1. Hg5SeTe4 (Cm), Ag substituting for Hg (site 5 of 5), 1 in 15: r2SCAN substitution energy E$_{sub}$ 0.4 eV
2. VIr$_{2}$Al$_{8}$ (Immm), (001)-oriented surface, film thickness 5.5 Å: HISS+SOC calculated band gap E$_{g}$ 0.0 eV
3. Sb$_{6}$S$_{3}$Se$_{2}$Te$_{4}$ (Cm), ultrathin sheet, 1-layer: HSE06+D3 energy of cleavage 0.2 J/m^2
4. perovskite InCrO$_{3}$, (001)-oriented surface, film thickness 10.3 Å: HSE06 (remark: not the ground state) electron affinity 3.8 eV
5. Hf$_{3}$GaN (Cmcm): r2SCAN N(E) within ~0.4 eV of E$_{F}$ 0.466 states/eV per atom
6. MoGeO4 (I41md), neutral Mo vacancy, 24-atom cell: r2SCAN average outward displacement of the defect's nearest neighbors 0.104 Å, displacement d$_{max}$ of the most displaced host atom 0.505 Å
7. Zr3RhNi2Ga3 (P-62m), (10-10) surface, 6.0 Å film: r2SCAN+rVV10 N(E) within ~0.2 eV of E$_{F}$ 1.097 states/eV per atom
8. MoPt$_{3}$ (Pmmm): HSE06 N(E) within ~0.4 eV of E$_{F}$ 0.543 states/eV per atom
9. BeCdSe$_{2}$ (I$\bar{4}$2d), (110)-oriented surface, film thickness 6.0 Å: LDA ionization energy 6.1 eV
10. Mg$_{4}$Pt$_{5}$Al (P4/mmm): PBEsol minimum optical phonon frequency ω$_{min}$ at the Γ point (imaginary modes negative) 43.55 cm-1
11. W2RuPt (I4/mmm), neutral Pt vacancy, 32-atom cell, from the pure elements: PBEsol formation energy 4.5 eV
12. Rb$_{2}$LiGaF$_{6}$ (R$\bar{3}$m): PBEsol calculated maximum bandgap in the neighbourhood of the Fermi energy 6.367 eV, calculated electronic gap between occupied and empty levels 6.367 eV
13. chalcopyrite AgInS$_{2}$ (I$\bar{4}$2d), substitutional vanadium on the silver site, x_V = 10%: r2SCAN+D3(BJ) (remark: doubtful: the moment doesn't fit the electron count, so bands are partly filled on this k-mesh) calculated maximum bandgap in the neighbourhood of the Fermi energy 0.594 eV, calculated electronic gap between occupied and empty levels 0.000 eV [expt.: undoped AgInS2 (chalcopyrite, I-42d): band gap = 1.9 eV (298 K, low-temperature form)]
14. Ni2GeO4 (Fd-3m): LDA calculated maximum bandgap in the neighbourhood of the Fermi energy 0.482 eV, calculated electronic gap between occupied and empty levels 0.482 eV
15. SrMgZn (P-6m2), Cd substituting for Zn, 1 in 12: r2SCAN+D3(BJ) N(E) within ~0.4 eV of E$_{F}$ 0.709 states/eV per atom
16. Ba2AuCu (Amm2), (010) surface, 6.8 Å film: r2SCAN (remark: doubtful) N(E) within ~0.2 eV of E$_{F}$ 0.814 states/eV per atom
17. Pb$_{3}$Se$_{2}$S (Cmcm): PBEsol bulk modulus B$_{0}$ 53 GPa
18. CsSiTe$_{3}$ (Cc), Bi$_\text{Si}$ (site 1 of 2), 1/8 substitution: r2SCAN unit cell dimension a 8.616 Å, b 14.20 Å, c 13.79 Å, mean dopant-site bond length (CN = 4) 2.940 Å, volume change per atom 1.891 %
19. CdHg4SeS4 (P1): PET-OMAD-S (machine-learned potential) bulk modulus B$_{0}$ 56 GPa
20. Ti$_{2}$Ni$_{2}$Zn$_{3}$ (R$\bar{3}$m): PBEsol V/N 14 Å^3/atom
21. Ta$_{5}$Ru$_{6}$Pt (Immm): r2SCAN V/N 16 Å^3/atom
22. AgSn (I4/m), (101)-oriented surface, film thickness 8.9 Å: LDA (remark: doubtful: it includes the strain energy of another functional's geometry) specific surface energy 0.7 J/m^2
23. La$_{7}$Ac (Fm$\bar{3}$m): PBEsol V/N 35 Å^3/atom
24. Ta$_{2}$Mo$_{4}$RuIr (Pmmm): vdW-DF3-opt1 N(E) within ~0.4 eV of E$_{F}$ 1.021 states/eV per atom
25. Y$_{2}$RuAgC (P4/mmm), Ta$_\text{Y}$, 1/12 substitution: optB88-vdW (remark: doubtful: it includes the strain energy of another functional's geometry) substitution energy E$_{sub}$ 1.9 eV
26. Zr3AlCN (P-3m1): r2SCAN unit cell dimension a 3.292 Å, c 19.76 Å
27. Mo$_{5}$Pt$_{4}$ (I4/mmm): PBEsol N(E) within ~0.2 eV of E$_{F}$ 0.790 states/eV per atom, isotropic shear modulus μ (Hill approximation) 122.9 GPa, Young's modulus (Voigt–Reuss–Hill average) 322.8 GPa, C11 472.6 GPa, C12 136.4 GPa, C13 244.9 GPa
28. Co3Ag3Cu (R3m), (11-20) surface, 4.0 Å film: PBEsol (remark: doubtful) spin polarization near the Fermi level -64.78 %
29. ordered Mg$_{7}$In$_{0.5}$Ga$_{0.5}$ (P4/mmm), Pb$_\text{Ga}$, 1/4 substitution: optB88-vdW (remark: doubtful: it includes the strain energy of another functional's geometry) substitution energy E$_{sub}$ 0.1 eV
30. YAgSe$_{2}$ (P$\bar{3}$m1), (11$\bar{2}$0)-oriented surface, film thickness 8.0 Å: optB88-vdW ionization energy 5.6 eV
31. B2 MnPd (Pm-3m), Cu substituting for Mn, 1 in 16: r2SCAN unit cell dimension a 3.099 Å, mean dopant-site bond length (CN = 8) 2.653 Å, volume change per atom -0.845 %
32. Zr$_{5}$Zn$_{2}$Sn (Fmmm), V$_\text{Zn}$ (q = 0) (site 1 of 2), 32-atom supercell, referenced to the pure elements: SevenNet-l3i5 (machine-learned potential) formation energy 1.4 eV